{"formula": "Sc₂CH₂", "sg": "P3̄m1", "xc": "r2SCAN+D3(BJ)", "N(E) within ~0.2 eV of E_F [states/eV per atom]": 0.114}
{"formula": "InGaPSb", "sg": "Pmn2₁", "xc": "SCAN+rVV10", "N(E) within ~0.2 eV of E_F [states/eV per atom]": 0.023}
{"formula": "In₃Al₂P₄Sb", "sg": "R3m", "case": "(0001)-plane biaxial strain: +1.5%", "xc": "optB86b-vdW", "N(E) within ~0.2 eV of E_F [states/eV per atom]": 0.032}
{"formula": "ZrCuAg", "sg": "P4/nmm", "xc": "DFT-r2SCAN", "N(E) within ~0.2 eV of E_F [states/eV per atom]": 0.484, "unscreened plasma energy averaged over polarisation directions [eV]": 3.993, "ω_p (basal plane) [eV]": 4.087, "Drude plasma energy ħω_p along the c axis [eV]": 3.797, "direction-averaged resistivity scaling figure of merit (ρ_0λ) [10⁻¹⁶ Ω m²]": 15.21, "basal-plane ρλ [10⁻¹⁶ Ω m²]": 14.68}
{"formula": "ZrIrZnIn", "sg": "F4̄3m", "xc": "SCAN", "N(E) within ~0.2 eV of E_F [states/eV per atom]": 0.142}
{"formula": "In₃As₂", "sg": "R3̄m", "xc": "vdW-DF3-opt2", "N(E) within ~0.2 eV of E_F [states/eV per atom]": 0.373}
{"formula": "ZrTaSnSe6", "sg": "P3m1", "xc": "rev-vdW-DF2", "N(E) within ~0.2 eV of E_F [states/eV per atom]": 0.303}
{"formula": "NaReCl6", "sg": "R-3", "xc": "rev-vdW-DF2", "N(E) within ~0.2 eV of E_F [states/eV per atom]": 0.640, "spin polarisation near the Fermi level [%]": 99.99, "largest atomic spin magnetic moment [μB]": 1.527}